{"compound": "SnSi2C3", "space_group": "P3m1, No. 156", "method": "optB88-vdW", "remark": "doubtful: it includes the strain energy of another functional's geometry", "formation energy per atom [eV per atom]": 0.22}
{"compound": "In2Ag3Bi2", "space_group": "C2/m, No. 12", "method": "PBE", "formation energy per atom [eV per atom]": 0.08}
{"compound": "HfMoCN", "space_group": "P3m1, No. 156", "method": "MACE-MPA-0 (machine-learned potential)", "remark": "doubtful: it relaxed to a cell whose proportions differ from the given one's by over 8%", "formation energy per atom [eV per atom]": -0.77}
{"compound": "SrPbZr2O6", "space_group": "Pmm2, No. 25", "method": "PBEsol", "remark": "doubtful: it includes the strain energy of another functional's geometry", "formation energy per atom [eV per atom]": -2.95}